When O vacancy in Sr6Al7O16F [I-42d] (site 16e at 0.07 0.19 0.31, in the growth that favours it most) is calculated with r2SCAN with HSE06 band edges (remark: further charges may be stable), the defect formation energy of the +2 charge state for E_F at the valence band edge is -7.86 eV, the defect formation energy of the +1 charge state for E_F at the valence band edge is -3.02 eV and the defect formation energy of the 0 charge state for E_F at the valence band edge is 1.07 eV.
When the N_Ga defect in monoclinic La2GaN3 [C2/c, No. 15] (chemical potentials set by the host's decomposition products) is calculated with r2SCAN with HSE06 band edges, the formation energy with the Fermi level at midgap is 4.86 eV.
We ran r2SCAN+U on the (110) surface of monoclinic Ni(BF4)F [C2/c, No. 15] (F termination above B, F and F) and found that its surface LUMO depth below the bulk conduction band minimum is 0.39 eV and its average surface stress (f_xx + f_yy)/2 (positive in tension) is 0.3 N/m.
When the Va_La defect in hexagonal La3CuGeS7 [P6_3, No. 173] (in the growth limit that most favours this defect) is calculated with r2SCAN with HSE06 band edges (remark: further charges may be stable), the defect formation energy of the +3 charge state for E_F at the valence band edge is 2.21 eV, the defect formation energy of the +1 charge state for E_F at the valence band edge is 2.10 eV, the defect formation energy of the -1 charge state for E_F at the valence band edge is 3.81 eV, the defect formation energy of the -2 charge state for E_F at the valence band edge is 4.16 eV and the defect formation energy of the -3 charge state for E_F at the valence band edge is 5.53 eV.
We ran r2SCAN with HSE06 band edges on interstitial Si in SrCaSi [Pnma] and found that its ZPL (e⁻ capture at q = +2) is 0.59 eV, its Franck–Condon relaxation energy on electron trapping by the +2 charge state is 0.13 eV, its PL peak position for radiative electron capture by the +2 charge state is 0.46 eV and its spectral width of the emission at T = 300 K (e⁻ capture, initial q = +2) is 0.19 eV.
We ran r2SCAN+rVV10 on monoclinic SrTeO3·H2O [P2_1/c, No. 14] and found that its ΔH_f is -1.77 eV/atom.
When the Si_Zr–C_O complex in monoclinic ZrO2 is calculated with PBE0 (remark: the host may rearrange around C_O–Si_Zr(+6); C_O–Si_Zr(+6) may not be converged; C_O(+6) may not be converged), the E_bind for (C_O–Si_Zr)^{6+} from C_O^{6+} + Si_Zr^{0} (positive means attraction) is 2.05 eV.
We ran DFT-HSE06 on the La_Hf–F_O complex in ferroelectric orthorhombic HfO2 and found that its metastable acceptor level (0/-) above E_v is 5.60 eV, its metastable acceptor level (0/-) below E_c is 0.48 eV, its metastable double acceptor level (-/2-) above E_v is 5.46 eV and its metastable double acceptor level (-/2-) below E_c is 0.63 eV.
When a random alloy of Mg1.476Pd0.524Si [Fm-3m] is calculated with DFT-r2SCAN (remark: The cell didn't keep the structure that is given, since its atoms moved up to 1.1 Å from their sites, so its values are those of a distorted form), the cell volume per atom is 19.5 A^3/atom.
When interstitial H in alpha-AgSbS2 [C2/c] is calculated with r2SCAN with HSE06 band edges, the transition level (+/-) above E_v is 1.40 eV and the transition level (+/-) below E_c is 0.72 eV.
We ran r2SCAN+rVV10 with HSE06 band edges on the Ti_V defect in α-V2O5 (in the growth limit that most favours this defect) and found that its formation energy with the Fermi level at midgap is 1.83 eV.
When the (0001) surface of rhombohedral Hf2VFe3 [R-3m, No. 166] (Hf termination above V) is calculated with DFT-r2SCAN, the E_vac − E_F is 3.93 eV.